Computed values

PaTa2B3O12 (I41/amd, #141) was studied in DFT (r2SCAN), where its shear modulus equals 116 GPa and its Young's modulus equals 302 GPa. Within DFT (r2SCAN), Sr3W2O9 (C2/c, #15) is found to have a shear modulus of 63 GPa and a Young's modulus of 158 GPa. Within r2SCAN+U, CsMnCrF7 (C2, #5) is found to have a shear modulus of 28 GPa and a Young's modulus of 69 GPa. Within DFT-PBEsol, NaBa2C6S2 (P-3m1, #164) is found to have a shear modulus of 44 GPa and a Young's modulus of 109 GPa.